First-principles data

HSE06@PBE predicts that spinel CdIn$_2$S$_4$ has a computed smallest direct gap of 2.351 eV. In experiments on it, the smallest direct gap is 2.62 eV (300 K, absorption).